DFT results

When a Fe atom occupying a B lattice site (FeB) in BN in #216 is calculated with r2SCAN with HSE06 band edges (remark: this method missed its lab check), the highest stable charge state is 1 e. When CH₃CH(CH₃)O* ⟶ CH₃CHCH₃* + O* at the Al-terminated (110) facet of γ-phase TiAl is calculated with optB88-vdW//rev-vdW-DF2 (remark: the same calculation in rev-vdW-DF2 missed its lab check), the activation barrier relative to the adsorbed reactant is 0.88 eV. When the reaction N-H* + MoO2Cl2 → N-MoO2Cl* + HCl at a full inhibitor layer of 1,2,4-triazole (bound by triazole + NH2* → C2H2N3* + NH3; 3.4 per nm²) on amorphous Si3N4 with 4.3 NH2 and 4.3 NH per nm² (1.16 nm² cell) is calculated with ωB97M-V//r2SCAN+rVV10 (remark: not checked against measurements; its edge-sharing tetrahedra may be unusually reactive; one patch of a glass that a learned potential made; other bonds change too; the slab has a lower form), the adsorbed-product state energy with respect to the isolated reactants is -0.10 eV and the overall reaction energy, separated reactants to separated products is 0.58 eV. When the decomposition of surface-bound CH₂NH₂ to surface-bound CH₂ and NH₂ on silicon-terminated C54-TiSi₂(111) is calculated with optB88-vdW//rev-vdW-DF2 (remark: not checked against measurements), the reaction energy with each species adsorbed separately is -0.54 eV. We ran r2SCAN+rVV10 on a C atom (bonded to 3 H and N; one of 3 alike) of intact adsorbed NMe3 on bare Rh(111) (coverage 1.01 per nm²) and found that its shortest C-H bond distance is 1.09 Å, its max. C-H bond distance is 1.10 Å, its C–N bond length is 1.48 Å and its perpendicular height above the outermost heavy atom of the adsorbate-free substrate is 2.9 Å. We ran DFT-r2SCAN on an O atom (bonded to 4 In at 2.12 to 2.22 Å) in amorphous In-Ga oxide (In:Ga = 3:1) (defect-free, quenched sample 3) (remark: such values missed their lab check; a learned potential made the glass; the sign means little, as η is near 1) and found that its C_Q(¹⁷O) is 2.47 MHz and its asymmetry η_Q of the quadrupole coupling tensor is 0.94. When the reaction Si-O + HF → Si-F + H-O of one molecule with one Si-O bond in amorphous SiOCN containing 11 atomic percent hydrogen (modeled as Si₄₀O₄₀N₁₈C₁₀H₁₄) (at a single typical bond 1.63 Å long, where the attacked Si has 2 Si–O, 1 Si–N and 1 Si–C bonds and the leaving O has 2 O–Si bonds 126° apart) is calculated with transition-state theory on r2SCAN+rVV10 (remark: not checked against measurements; the glass is a bond-switching model; may be several orders of magnitude too high; the attacked bond doesn't fully break; no tunnelling or back reaction), the log10 of the rate constant in s⁻¹ from the pre-reaction complex at 25 °C is -18.9 and the log10 of the reaction rate per bond in s⁻¹ at 25 °C, in equilibrium with the gas at 1 bar is -18.9. We ran r2SCAN+rVV10 on adsorbed O atom on the bare (101̄0) surface of GaN (1.01/nm² coverage) and found that its substrate deformation energy E_def,sub is 0.47 eV, its ΔE_int of the deformed adsorbate and slab is -3.75 eV, its E_c^nl contribution to E_ads is -0.08 eV, its ΔZPE of adsorption is 0.08 eV and its highest harmonic ν̃ of the adsorbate is 870 cm^-1. When an O atom (bonded to 2 In, 1 Ga and 1 Zn; 3.16 Å from the defect) at an O vacancy (charge 0; the missing O was bonded to 3 In; nearest metals In at 1.5 Å, In at 2.1 Å, In at 2.5 Å, Zn at 2.8 Å and Zn at 3.3 Å) in amorphous multicomponent oxide with In, Ga and Zn cations in a mole ratio of 4:2:3 is calculated with HSE06 on r2SCAN geometries (remark: such values missed their lab check; a learned potential made the glass), the C_Q(¹⁷O) is 2.75 MHz. We ran harmonic transition-state theory on optB88-vdW//rev-vdW-DF2 on the reaction Ta(N(CH3)2)* → Ta(CH3NCH2)* + H* on N-terminated ε-TaN(10-11) (remark: the same calculation in rev-vdW-DF2 missed its lab check on barriers; the barrier may be too low, as DFT didn't follow the whole path) and found that its log₁₀ of the forward rate constant k_f (s⁻¹) at 200 °C is 7.9, its log₁₀ of the forward rate constant k_f (s⁻¹) at 300 °C is 8.7, its log₁₀ of the forward rate constant k_f (s⁻¹) at 400 °C is 9.3 and its log10 of the reverse rate constant in s⁻¹ at 300 °C, per site at unit coverages is 0.0. When the dissociative (e,2e) reaction of gas-phase TiBr yielding Ti⁺ and atomic Br is calculated with B2GP-PLYP-D3(BJ)//ωB97X-D3(BJ) (remark: not checked against measurements; includes a large, rough spin-orbit shift), the reaction threshold energy from thermochemistry at 0 K is 10.47 eV. When an isolated neutral V–Nb atom pair (b = 0 trajectory on the lowest electronic state found, as a function of relative translational energy) is calculated with scalar-relativistic ωB97M-V (remark: not checked against measurements), the classical turning point at 1000 eV is 0.581 Å and the classical turning point at 3000 eV is 0.4004 Å. When zinc blende GaN with B on 8.33% of the cation sites (stress-free, one quasi-random Ga44B4N48 cell) is calculated with DFT (LDA) (remark: not checked against measurements), the ΔE vs. wurtzite (B4) is 8.7 meV per formula unit. When a Cu adatom on W(100) is calculated with RPBE (remark: the same calculation in r2SCAN+rVV10 missed its lab check on metal adatoms), the energy change on adsorbing an isolated atom on the surface (negative if bound) is -3.350 eV. We ran transition-state theory on rev-vdW-DF2//r2SCAN+rVV10 on bis(ethylbenzene)molybdenum adsorbed on a full inhibitor layer of pyridine (bound by pyridine → C5H4N* + ½ H2; 4.5 per nm²) on pristine TiN(100) (simulation cell cross-section 1.78 nm²) (remark: not checked against measurements; a structure isn't fully relaxed; its electronic state is in doubt; with estimated vibrations) and found that its log10(k_des/s⁻¹) for molecular desorption at 150 °C is 12.7. We ran DFT-r2SCAN on an interstitial H atom next to an O atom occupying a N lattice site (Hᵢ–O_N) in wurtzite AlN in #186 (charge state 0) (remark: such values missed their lab check) and found that its initial-state N 1s core-level binding energy shift relative to the pristine crystal, averaged over 2 atoms at 2.6 Å from the defect center (lower value of 2 inequivalent site types at that distance) is -0.34 eV, its nitrogen 1s initial-state chemical shift in binding energy, referenced to the perfect lattice and averaged over the 2 atoms in the higher-valued of 2 distinct sets lying 2.6 Å from the centre of the defect is -0.11 eV, its N 1s initial-state CLS (binding-energy scale, perfect-crystal reference) of one atom at a distance of 3.2 Å from the defect centre is 0.24 eV, its N 1s initial-state CLS (binding-energy scale, perfect-crystal reference) of one atom at a distance of 3.5 Å from the defect centre is -0.12 eV and its N 1s initial-state CLS (binding-energy scale, perfect-crystal reference) of one atom at a distance of 3.9 Å from the defect centre is 0.11 eV. We ran DFT-PBEsol on random substitution of tantalum by titanium in Ta₂N in #164 (c = 12.1/100 per lattice site, or 18% relative to Ta sites only) and found that its shortest Ti–Ti distance is 2.92 Å, its smallest separation between any titanium atom and its nearest nitrogen neighbour is 2.08 Å, its smallest separation between any titanium atom and its nearest tantalum neighbour is 2.94 Å, its shortest N–N distance is 2.97 Å, its smallest separation between any nitrogen atom and its nearest tantalum neighbour is 2.13 Å and its shortest Ta–Ta distance is 2.90 Å. When an O atom (bonded to 4 In at 2.07 to 2.41 Å) in amorphous multicomponent oxide with In, Ga and Zn cations in a mole ratio of 10:1:1 (quenched, defect-free, sample ID 4) is calculated with DFT-r2SCAN (remark: such values missed their lab check; a learned potential made the glass), the C_Q(¹⁷O) is -1.55 MHz and the asymmetry η_Q of the quadrupole coupling tensor is 0.85. We ran one-shot HSE06 on r2SCAN+rVV10 orbitals and geometries on an isolated slab with 8 metal-atom layers built from bulk P42/nmc HfO₂ in the (112) orientation (2 O removed from each face of the 36 Å² slab cell with 2 F added for each one, indexed using cell edges of 3.6, 3.6 and 5.2 Å) (remark: not checked against measurements) and found that its polymorph energy of the bulk from which the slab was cut, measured from the monoclinic (P21/c) bulk is 155.5 meV per cation. When Li on In's site in zinc-blende InP in F-43m (charge -2, no free-carrier scattering, 1e20 defects/cm³) is calculated with PBEsol (partly with r2SCAN force constants) + T-matrix and Boltzmann transport (remark: the same calculation in r2SCAN missed its lab check on dopants that give free carriers; the defect's scattering is probably a little low; the change in the bonds probably reaches beyond the atoms calculated), the lattice thermal conductivity κ_L at 300 K including only the force-constant perturbation of the defect is 20.0 W/(m·K). We ran PBEsol + transition-state theory with r2SCAN vibrations on ZrAl in #63 (Zr-rich by 0.2 at.%) (remark: the same calculation in r2SCAN missed its lab check on diffusion in compounds; a lower path may exist) and found that its E_a of the net-transport (non-tracer) diffusivity of Al along a at 300 °C is 2.90 eV, its log10 D_Al (cm²/s) at 100 °C, ∥ a, net transport, not tracer is -42.3, its log10 D_Al (cm²/s) at 300 °C, ∥ a, net transport, not tracer is -28.8 and its log10 D_Al (cm²/s) at 400 °C, ∥ a, net transport, not tracer is -24.9. When carbon-doped GaAs (F-43m) with a dopant concentration of 6.9×10²⁰ atoms/cm³ (3.12% of the gallium replaced) (periodic dopants in the neutral charge state, lattice vectors of the r2SCAN-relaxed undoped host, spin-orbit effects omitted) is calculated with DFT-r2SCAN (remark: not checked against measurements; its carriers are neither clearly free nor bound), the energy of the L-point electron valley measured from the conduction-band edge, without doping is 0.409 eV. We ran RPBE//r2SCAN+rVV10 on the ligand transfer O* + SF4 → O-SF3* + F*, which hands F to a top Mg atom (originally bonded to 5 O) on pristine MgO(100) surface (1.41 nm^2 surface supercell) (remark: not checked against measurements) and found that its initial-state adsorption energy E_ads (negative values indicate binding) is -0.37 eV, its product energy with respect to the separated reactants is -0.09 eV and its E_rxn at the lowest-energy site found, separated reactants → product is -0.27 eV. We ran r2SCAN molecular dynamics on the recoil ejection of SiF3 from the surface of Si(100)-(2×1), with one H on each dimer atom, then modified (added HF: 2.5 per nm²) (kick along the outward normal to the group SiF3 as a whole, which has 1 Si-Si bond to the surface and whose Si lies 0.93 Å below the highest atom, 1.18 nm² cell at 0 K, one trajectory after a recoil of 4.07 eV) and found that its maximum restoring force on SiF₃ is 2.01 eV/Å, its distance risen by the SiF₃ when the restoring force peaks is 1.10 Å, its angle between the SiF₃ velocity and the surface normal at the moment of escape is 32 degrees, its translational kinetic energy of SiF₃ parallel to the surface at the moment of escape is 0.12 eV, its kinetic part of the SiF₃ rovibrational energy at escape is 0.15 eV and its instantaneous kinetic energy of the substrate atoms as the SiF₃ breaks clear is 0.52 eV.